Calculated properties

We ran r2SCAN+rVV10 with HSE06 band edges on a Pt-on-Mo substitution in 2H-MoSe$_2$ (remark: spin-orbit coupling matters here, and is left out; less sure for a partly filled d or f shell; a charge may not be stable) and found that its (-1/-2) CTL above the VBM is 1.24 eV and its (-1/-2) CTL below the CBM is 0.15 eV.
We ran HSE06 on r2SCAN+rVV10 geometries on HfO$_2$ in the tetragonal P42/nmc structure with Lu replacing 6.25% of the cations, charge-balanced by vacancies on 1.56% of the O sites (in-plane lattice fixed to the polar phase's (111) plane at +2% biaxial strain, most stable orientation of this phase, one Hf$_{30}$Lu$_2$O$_{63}$ special quasirandom structure) (remark: not checked against measurements; the tetragonal cell is distorted, and is tetragonal only on average) and found that its energy of the highest filled state with respect to the polar Pca2_1 film's, with the anions as the alignment reference is -0.05 eV and its lowest unoccupied level relative to that of the polar Pca21 film, aligned at the anions is 0.81 eV.
When a short-circuited metal-insulator-metal stack (metal: Pt(111), insulator: wurtzite AlN(0001)) (8 cation planes thick, fcc Pt strained to fit the film, abrupt single-domain model, with 1/3 N added for each outermost cation at its top interface, polarized away from the top interface) is calculated with r2SCAN+rVV10 (remark: not checked against measurements; an electrode reconstructed; an electrode reconstructed in the reference capacitor; includes any change in the interface's reconstruction), the nitrogen addition energy measured from the stoichiometric interface, with an uncorrected N$_2$ reference at 0 K is 1.12 eV per N added.
When Sr-Sn co-doped h-BN-like AlN (8.33% Sr, 8.33% Sn of cation sites), constrained to be planar (relaxed lattice parameters and positions (zero stress), one Al$_{40}$Sr$_4$Sn$_4$N$_{48}$ SQS, no configurational averaging) is calculated with r2SCAN meta-GGA (remark: not checked against measurements), the energy above the wurtzite phase is 317.1 meV per formula unit.
We ran PBEsol ΔSCF on HSE06 geometries on an O atom (bonded to 1 C at 1.56 Å and 2 Si at 1.71 to 1.76 Å; 1.8 Å from the defect's centre; 0.8 Å into the amorphous SiO2 from the interface) at a Si dangling bond (backed by three C) (charge +1; 0.6 Å into the 4H-SiC from the interface) in a stack of SiO$_2$/4H-SiC(1$\bar{1}$00) interface (remark: atoms' shifts narrowly missed their lab check; one small model of the interface) and found that its O 1s BE shift vs. the same atom without the defect is 2.32 eV, its initial-state contribution to the O 1s core-level shift relative to the same atom without the defect is 2.81 eV and its final-state (screening) contribution to the O 1s binding energy shift relative to the same atom in the defect-free structure is -0.49 eV.
When F on O's site next to Si on Hf's site in HfSiO4 (I41/amd) (charge 0, spin 1/2, about C1 symmetry, nucleus: O with 2 Si at 1.67 to 1.75 Å and 1 Hf at 2.25 Å, 1.75 Å from the atom with the most spin) is calculated with DD-PBE0 on HSE06 geometries, the ¹⁷O A$_{iso}$ is -19.6 MHz, the ¹⁷O dipolar hyperfine coupling T (A∥ = a$_{iso}$ + 2T) is -6.17 MHz, the C$_Q$(¹⁷O) is 4.50 MHz and the net unpaired spin inside the atomic Voronoi polyhedron is 0.033 electrons.
When the band of the Hf-O stretch of OH bonded to Hf (mixed with the motion of the slab's own bonds; torsion of OH bonded to Hf; one mode per cell) at the reacting site before the step O-H* + HfCl4 → O-HfCl3* + HCl on HfO$_2$($\bar{1}$11) (monoclinic, hydroxylated, terminal OH 2.3/nm², bridging OH 2.3/nm²) (1.3 nm² per periodic cell) is calculated with r2SCAN+rVV10 (remark: less sure, as it couples to atoms that were held), the fraction of the band's vibrational character from the assigned motion is 54 %.
When a C atom (in CO; bonded to O, and to 3 Co of the surface) of the adsorbed product of the step Mo(CO)6 → Mo(CO)5* + CO* on bare Co(0001) (coverage 1.19 per nm²) is calculated with PBEsol ΔSCF on r2SCAN+rVV10 geometries (remark: not checked against measurements; the product may have lower forms), the C 1s core-level shift (work function of the adsorbate-free surface added) with respect to C bound to O and Mo in gaseous molybdenum hexacarbonyl is -2.97 eV.